Simulation summary

tetragonal CHfNNb in P4/mmm, neutral niobium vacancy defect, 32-atom host supercell
functional: GGA-PBE
density of states within about 0.4 eV of the Fermi level: 0.338 states/eV per atom

L12 Fe3Ni
functional: GGA-PBE
density of states within about 0.4 eV of the Fermi level: 1.220 states/eV per atom
spin polarisation near the Fermi level: -40.23 %
largest spin moment on one atom: 2.528 μB